[DFT-PBE] InGa2Al4PAs6 (space group Cm, No. 8): energy of formation = -0.4 eV per atom